crystal & space group & case & method & remark & result \\
\hline
a-GaZnO (Ga:Zn = 1:2) & - & O atom (bonded to 1 Ga and 3 Zn; 3.90 Å from the defect) at interstitial H (charge +1; as a hydroxyl; nearest metals Ga at 2.4 Å, Zn at 2.5 Å, Zn at 2.5 Å, Zn at 2.6 Å and Zn at 2.8 Å) & r²SCAN & not checked against measurements; a learned potential made the glass; includes a lasting rearrangement of the glass; without the cell's charged background, about 0.2 eV higher per unit of positive charge; with the core hole its sign may differ & O 1s BE shift (initial state only) vs. mean O BE of the defect-free film -0.35 eV; O 1s binding energy shift in the initial-state approximation, relative to the same atom without the defect 0.09 eV \\
fluorine-on-oxygen substitutional defect in amorphous indium-gallium-zinc oxide (In:Ga:Zn molar ratio of 3:1:2) & - & at an O site originally bonded to Ga at 1.85 Å, Zn at 2.02 Å, Zn at 2.05 Å, In at 2.11 Å, Fermi level at the conduction band minimum, against ½F2 and ½O2 & r²SCAN & a learned potential made the glass; not checked against measurements; one site in one model & defect formation energy, q = +1 -1.01 eV \\
Pt & Fm$\bar{3}$m & F bound to a monovacancy & PBEsol on rescaled r2SCAN geometries & not checked against measurements; run without spin, though r2SCAN would give the crystal moments & log₁₀ c$_{v}$ for 50% F trapping at 100 °C (c$_{v}$ in vacancies per host atom) -42.4; log₁₀ c$_{v}$ for 50% F trapping at 400 °C (c$_{v}$ in vacancies per host atom) -23.8; log₁₀ c$_{v}$ for 50% F trapping at 800 °C (c$_{v}$ in vacancies per host atom) -15.3 \\
RuSi & Pm-3m & antisite disorder, long-range order parameter 0.51, where 1 is ordered and 0 random, atoms at rest, averaged over directions & r2SCAN + Kubo-Greenwood on PBEsol geometries & not checked against measurements; the true value may be far higher, owing to localization; the lattice partly rebuilt itself on relaxing; a cell changed shape, which a film might not allow & residual resistivity ρ$_{0}$ 342 μΩ·cm \\
loss of O⁻ from Ni(O)H on gas-phase electron attachment to leave neutral NiH & - & - & r2SCAN-D4//ωB97X-D3(BJ) & not checked against measurements; a ground state's spin is unsure & thermodynamic energy threshold E$_{thr}$ at 0 K 2.05 eV \\
gas-phase dissociative ionization e⁻ + SnMe3(CH2tBu) → SnMe2(CH2tBu) + CH3⁺ + 2 e⁻ & - & - & PBE0-D3(BJ)//ωB97X-D3(BJ) & not checked against measurements & thermodynamic energy threshold E$_{thr}$ at 0 K 12.85 eV \\
bare AlN(11$\bar{2}$0) & - & reaction Mg (adatom) + Al (top layer) → Mg (top layer) + Al (adatom) (an adatom's exchange into the top layer), 1.07 nm² cell & transition-state theory on ωB97M-V//r2SCAN+rVV10 & not checked against measurements & log₁₀ of the first-order rate constant for barrier crossing at 1100 °C, in s⁻¹ 6.7; log₁₀ of the first-order rate constant for barrier crossing at 1350 °C, in s⁻¹ 7.7; log₁₀ of the first-order rate constant for barrier crossing at 1600 °C, in s⁻¹ 8.4 \\
breaking of the Si-O bond of SiF$_{2}$-O by HF under aqueous conditions in strained SiO$_{2}$ modeled as the cyclic cluster SiF$_{2}$O(SiH$_{2}$O) & - & 3 further explicit waters, etchant at 1 mol/L, associative path & r2SCAN-D4/SMD//B3LYP-D4 & this method missed its lab check & ΔG(separated reactants → product complex) at 25 °C -110.6 kJ mol⁻¹ \\
m-ZrO$_{2}$ (011) slab in vacuum (P21/c, 8 cation layers) & - & with 3 × (O replaced by NH) on each face per 38 Å² cell & one-shot HSE06 on r2SCAN+rVV10 orbitals and geometries & not checked against measurements; sensitive to the arrangement of H; the k-mesh can miss a band edge & EA (bulk band edge, mean of both faces) 1.08 eV \\
surface reaction N$_{2}$_ads → 2 N_ads at the Al/Sc-terminated (111) surface of Al$_{3}$Sc & - & - & RPBE//rev-vdW-DF2 & not checked against measurements & reaction energy E$_{rxn}$, non-interacting separate adsorbates -1.86 eV \\
low quartz (SiO$_{2}$) & - & B replacing Si adjacent to interstitial Cu, charge +1, spin 1/2, about C1 symmetry, nucleus: Si with 4 O at 1.58 to 1.65 Å, 2.78 Å from the atom with the most spin & PBEsol on HSE06 geometries & the isotropic part lacks core polarization & isotropic hyperfine interaction with the ²⁹Si nucleus 4.84 MHz; ²⁹Si anisotropic hyperfine parameter b (with A∥ = a + 2b) 0.67 MHz \\
initially bare RuAl(110), after adsorbing 4.0 S per nm² & - & reaction 1/2 S2(g) → S(surface), 1.00 nm² cell & RPBE//r2SCAN+rVV10 & r2SCAN+rVV10 missed its lab check; r2SCAN+rVV10's magnetism here may be an artefact & cumulative average reaction energy up to this coverage, starting from zero -2.50 eV; interval-averaged reaction energy (coverage from 1.0/nm² to the current coverage) -2.54 eV \\
Σ73 (11 5 0)[001] symmetric tilt grain boundary in bcc Mo & - & - & PBEsol + Landauer transport & the same calculation in r2SCAN missed its lab check & area-specific resistance 0.861 fΩ m²; average reflection probability R 51.9 %; conductance per area from the Landauer formula 0.6031 ×10¹⁵ S/m² \\
LuPt$_{2}$Si & Pnma & r2SCAN structure, axes c < b < a & PBEsol + Boltzmann transport with a constant mean free path & the same calculation in r2SCAN missed its lab check & low-field Hall coefficient R$_{0}$ for H ∥ a at T = 295 K -2.54 ×10⁻¹⁰ m³/C; 295 K ordinary Hall coeff. (low field, B along b, − for electrons, + for holes) -6.10 ×10⁻¹⁰ m³/C; low-field ordinary Hall coefficient R$_{H}$ at 295 K for B ∥ c -2.22 ×10⁻¹⁰ m³/C; direction-averaged ordinary low-field Hall coefficient R$_{H}$ at 295 K (negative for electrons) -3.62 ×10⁻¹⁰ m³/C \\
layered hexagonal (held flat) GaN with Be on 6.25% of the cation sites and compensating vacancies on 2.08% of the N sites & - & stress-free, one quasi-random Ga45Be3N47 cell & LDA & not checked against measurements & cell length a 3.263 Å; cell length c 4.639 Å \\
Ti(NMe2)4 adsorbed on Ru(0001), with a full layer of H in fcc hollows & - & coverage 0.99 per nm², intact & rev-vdW-DF2 & not checked against measurements; at best metastable, as a reacted form is lower in r2SCAN+rVV10 & adsorption energy, negative when adsorption is favourable -0.80 eV \\
bare silicon (100) with p(2×2) dimer buckling & - & one impact of a neutral 5 eV H atom, incident along the normal, aimed at a point 0.1 Å from the highest Si atom, on a line that passes 0.10 Å from Si at the top and 1.82 Å from Si 1.4 Å below the top, slab at 0 K & r2SCAN molecular dynamics & not checked against measurements; one trajectory, not a mean & kinetic energy E$_{k}$ of H after scattering from the surface 4.00 eV; kinetic energy of reflected hydrogen normalised to its impact energy (E/E$_{0}$) 79.9 %; polar emission angle of reflected hydrogen, measured from the target normal 12 degrees; angular deflection of the scattered hydrogen from its initial direction 168 degrees \\
the aqueous cleavage of the Ge-O bond of Ge(OH)3-OSi(OH)3 (a cluster model of SiGe's oxide) by HF2⁻ & - & 3 further explicit waters, etchant at 1 mol/L, associative path & LC-ωPBE-D3(BJ)/SMD//B3LYP-D4 & this method missed its lab check & Gibbs free energy of the reactant complex relative to the separated reactants at 25 °C 2.0 kJ mol⁻¹; relative Gibbs energy of TS1 (Ge-F formation, 25 °C, separated reactants taken as zero) 21.5 kJ mol⁻¹; free energy ΔG of the reaction intermediate referenced to infinitely separated reactants (adduct, 25 °C) 7.5 kJ mol⁻¹; ΔG$_{TS2}$ (Ge-O breaking + H transfer, T = 25 °C, relative to the free reactants) 28.1 kJ mol⁻¹; ΔG(separated reactants → product complex) at 25 °C -11.2 kJ mol⁻¹ \\
one added water molecule (whole or as two hydroxyls) in amorphous In-Zn oxide (In:Zn = 2:1) & - & at a site beside a void where it rests at charge 0 as two hydroxyls, with O bonded to Zn at 1.99 Å, In at 2.29 Å, In at 2.33 Å, and O bonded to Zn at 1.94 Å, Zn at 2.06 Å, In at 2.37 Å, Fermi level at the conduction band minimum, against water vapour & HSE06 & a learned potential made the glass; not checked against measurements, and a related check on crystals missed; without dispersion; one site in one model; includes a lasting rearrangement of the glass & defect formation energy, q = 0 -0.99 eV \\
amorphous HfO2 with 6.7 OH per nm² & - & reaction O-H* + Hf(MeCp)2Me(OMe) → O-Hf(MeCp)2(OMe)* + CH4 (Hf(MeCp)2Me(OMe) = methoxo(methyl)bis(methylcyclopentadienyl)hafnium) at a full inhibitor layer of butanethiol (bound by BuSH + OH* → C4H9S* + H2O; 3.3 per nm²), 1.19 nm² cell & r2SCAN+rVV10 & not checked against measurements; a surface atom is drawn up, over an unknown barrier; one patch of a glass that a learned potential made & reaction energy before product desorption, relative to the separated reactants -0.58 eV \\
gas-phase dissociation GaF3(C2H4)⁺ (in loosely held pieces) → GaF2(C2H4)⁺ + F & - & - & ωB97M-V//ωB97X-D3(BJ) & not checked against measurements & E$_{diss}$ at 0 K 2.42 eV \\
Si2N2O & Cmc21 & vacancy of O, in its lowest form at each charge & r²SCAN & not checked against measurements & ε(-1/0) − E$_{v}$ 5.02 eV; ∂(ε(0/-1) − E$_{VBM}$)/∂P 30 meV/GPa; shift per unit pressure of the (0/-1) trap depth measured from the conduction band edge, E$_{C}$ − E$_{T}$ 36 meV/GPa \\
otherwise clean Si(001)-2×1 with one Ge atom occupying the closest equivalent top site that is not bonded to the site & - & reaction H* + H* → H2(g) (recombinative desorption) at neighbouring atoms of two dimers in one row (Si-H and Si-H), 2.36 nm² cell & rev-vdW-DF2//r2SCAN+rVV10 & r2SCAN+rVV10 missed its lab check on barriers; a bare dimer is flat rather than buckled in some state & E$_{a}$ 2.01 eV; reverse reaction barrier relative to the adsorbed product state 0.06 eV \\
a-InZnO (In:Zn = 1:1) & - & O atom (bonded to 3 In and 2 Zn; to 2 In and 2 Zn without the defect; 3.41 Å from the defect) at an O vacancy holding one H (charge +1; as H on metal; the missing O was bonded to 4 In; nearest metals In at 2.1 Å, In at 2.2 Å, In at 2.2 Å, In at 2.4 Å and Zn at 3.5 Å) & LAK on r2SCAN geometries & such values missed their lab check; a learned potential made the glass & C_Q (e²qQ/h) of ¹⁷O -2.06 MHz \\
wurtzite GaN & P63mc & interstitial W & r²SCAN & the spin is unsure; a lower state may be missing & N$_{unpaired}$ (q = +5) 1; N$_{unpaired}$ (q = +4) 0.0; N$_{unpaired}$ (q = +2) 2; N$_{unpaired}$ (q = 0) 0.0; W site-projected magnetic moment inside the PAW augmentation sphere, defect charge +5 0.78 μ_B; W site-projected magnetic moment inside the PAW augmentation sphere, defect charge +2 1.47 μ_B \\
H$_{3}$O⁺-assisted cleavage of the Ta–O bond by HF in water for the TaO(OH)$_{2}$-OTaO(OH)$_{2}$ cluster model of Ta$_{2}$O$_{5}$ & - & 3 further explicit waters, etchant at 1 mol/L, its parts already together, a path on which the metal first binds the new group & ωB97M-V/C-PCM//B3LYP-D4 & this method missed its lab check; the metal has fewer neighbors than in many solids, so may react far more easily than its film; the metal may hold too few waters; ωB97M-V's barriers on metals are below measured ones; forms with a further bridge, which can be much lower, were left out & Gibbs energy of activation at 25 °C taken as the largest increase from the reactants or any preceding minimum 89.6 kJ mol⁻¹; log₁₀(k$_{TST}$/s⁻¹) per bond (25 °C, [preassociated etchant] = 1 M) -2.9 \\
hafnium vacancy on the (001)-oriented surface of C49-structured HfSi$_{2}$ with both Hf and Si in the terminating layer & - & ideal cut & RPBE & not checked against measurements; its lowest form is Si vacancy plus Si on Hf's site; this ideal face wouldn't be stable in equilibrium & effective formation energy (stoichiometric bulk reference, 300 °C) 0.51 eV \\
Cu (111), bare & - & reaction thiophene → C4H4S* (with its ring open), 0.88 nm² cell, gas at 10 Pa & transition-state theory on r2SCAN+rVV10 & this method missed its lab check on sticking probabilities & Arrhenius activation energy at 250 °C, relative to the adsorbed state 0.51 eV; lg(A/s⁻¹) for the forward reaction of the adsorbed reactant, T = 250 °C 11.6; log10 of the first-order rate constant for reaction of the adsorbed species, in s⁻¹, at 250 °C 6.7; log10(k$_{rev}$/s⁻¹) at 250 °C 7.0; log10 of the one-way (forward) rate per site in s⁻¹ at 250 °C, with no reverse reaction 2.4 \\
low-density amorphous structure of InGaZnO$_{4}$ at 4.75 grams per cubic centimetre & - & O atom (bonded to 1 In and 2 Ga; 3.91 Å from the defect) at an O vacancy holding one H (charge -1; as H on metal; the missing O was bonded to 1 In and 3 Zn; nearest metals Zn at 1.7 Å, In at 2.0 Å, Zn at 2.3 Å, Zn at 3.1 Å and Zn at 3.2 Å) & r²SCAN & not checked against measurements; a learned potential made the glass; it may ionize in a larger cell; metals trap two of the electrons, and in HSE06 such forms are almost never as stable as charge +1; without the cell's charged background, about 0.2 eV higher per unit of positive charge; with the core hole its sign may differ & O 1s BE shift (initial state only) vs. mean O BE of the defect-free film -0.14 eV; O 1s binding energy shift in the initial-state approximation, relative to the same atom without the defect -0.30 eV \\
polar o-Hf$_{0.5}$Zr$_{0.5}$O$_{2}$ co-doped on the cation sublattice with Lu (12.5%) and Nb (12.5%) & - & stress-free, one quasi-random Hf12Zr12Lu4Nb4O64 cell, uniform polarization reversal through the tetragonal structure & PBEsol & the same calculation in r2SCAN+rVV10 missed its lab check; real films switch at far lower fields & theoretical intrinsic coercivity from the steepest slope of the polarization-reversal path, forward 11.4 MV/cm; backward intrinsic coercive field (maximum-slope estimate from the switching path) 12.0 MV/cm \\
rutile TiO2 & - & (101) film at -2% biaxial strain, space group P21/c, the ideal rutile cell's axes & PBEsol & not checked against measurements & a-axis length 4.549 Å; lattice parameter b 4.501 Å; unit-cell dimension c 2.953 Å; volume per formula unit 30.22 Å3; maximum lattice angle deviation from 90° 1.8 degrees \\
cleavage of free SiCl$_{3}$(NH$_{3}$)⁺ into SiCl$_{3}$ and NH$_{3}$ with the charge remaining on SiCl$_{3}$ & - & - & ωB97M-V//ωB97X-D3(BJ) & not checked against measurements & E$_{diss}$ at 0 K 2.86 eV \\